| compound | space group | functional | result |
|---|---|---|---|
| FrAtCl2 | R-3m | r2SCAN shifted to the HSE06 gap + spin-orbit coupling | photon energy at which the direct absorption coefficient reaches 1 μm⁻¹ 3.04 eV; calculated absorption threshold measured from the band-gap energy 0.37 eV; photon energy at which the direct absorption coefficient reaches 10 μm⁻¹ 5.22 eV; direct contribution to the absorption coefficient at 589 nm 0.00 per μm; ideal solar cell efficiency for a 0.5 μm thick absorber with direct absorption only 3.6 % |
| Rb2LiAlCl6 | #225 | r2SCAN+rVV10 shifted to the HSE06 gap | n(0) 1.71; ε_inf 2.94; real refractive index (589 nm) 1.73; V-number 52; photon energy at which the direct absorption coefficient reaches 1 μm⁻¹ 6.01 eV; calculated absorption threshold measured from the band-gap energy 0.51 eV |
| CaLa5In6 | Cmmm | r2SCAN meta-GGA | maximum ρλ over the transport axes 34.7 ×10⁻¹⁶ Ω m² |
| TlYCu2F8 | I422 | r2SCAN+U | magnitude of the Cu spin magnetic moment with spin-orbit coupling 0.79 μ_B |